First-principles data

PET-OMat-S+D3(BJ) (machine-learned potential) run on orthorhombic ordered Sc₀.₆Al₀.₄N (010) surface (space group Immm, #71), film thickness 6.6 Å finished: surface energy per unit area = 1.6 J/m^2
DFT (LDA) run on rhombohedral ordered Ga₀.₇₅Al₀.₂₅P₀.₂₅As₀.₇₅ (112̄0) surface (space group R3m, #160), film thickness 9.9 Å finished: ionization potential (IP) = 5.2 eV
DFT (LDA) run on rhombohedral ordered In₀.₅Ga₀.₅AlO₃ (space group R3, #146), Mg_Al (site 2 of 2), 1 out of 8 finished: calculated largest Eg near the Fermi energy = 2.789 eV, calculated E_LUMO − E_HOMO = 0.000 eV
DFT-PBEsol run on hcp Sc (space group P63/mmc) finished: density of states N(E) averaged over approximately EF ± 0.2 eV = 1.913 states/eV per atom, average electron speed at the Fermi level = 2.451 10⁵ m/s